First-principles data

With HSE06, we obtain for tetragonal MgRuSn (space group #129) a theoretical energy gap of 0.0 eV.
Calculations on cubic Mg$_3$Rh$_2$Si (space group #227) with HSE06 yield a theoretical energy gap of 0.0 eV.
Calculations on Na3AlBi2 (space group Ibam) with HSE06 yield a theoretical energy gap of 0.7 eV.
Calculations on NiGaGe (space group R-3m) with r2SCAN yield a theoretical energy gap of 0.0 eV.
With HSE06, we obtain for rhombohedral LiBi$_2$MnO$_6$ (space group #146) a theoretical energy gap of 1.3 eV.
Calculations on monoclinic CsYSiO$_4$ (space group #11) with HSE06 yield a theoretical energy gap of 6.2 eV.
Calculations on orthorhombic Ca$_2$Pd$_4$Bi$_3$ (space group #64) with r2SCAN yield a theoretical energy gap of 0.0 eV.
With r2SCAN+U, we obtain for BaCaVF7 (space group P21/c) a theoretical energy gap of 1.9 eV.